When Cr2Se2IBr in Pmm2, orthorhombic is calculated with r2SCAN+rVV10, the average volume per atom is 25.5 A^3/atom.

We ran r2SCAN+rVV10 on hexagonal Cu3P and found that its magnetization M is 0.00 Bohr magnetons per atom.